## GaBAs2 in P-4m2, on the lattice of AlBAs2
PET-OMAD-S (machine-learned potential) results
modulus of rigidity (Hill average): 55.04 GPa
modulus of elasticity (Hill average): 136.2 GPa
elastic modulus C$_{11}$: 172.1 GPa
elastic modulus C$_{12}$: 30.86 GPa
elastic modulus C$_{13}$: 54.13 GPa
elastic modulus C$_{33}$: 156.6 GPa

## rhodium iridium oxide (RhIr$_3$O$_8$) in Cmmm, #65, sheared by +2.25% between the [001] and [010] axes
PBEsol results
average distance from each atom to its closest neighbor: 1.954 Å
distance from rhodium to the closest atom in its first coordination shell: 1.965 Å
first-shell Rh bond distance (max.): 1.989 Å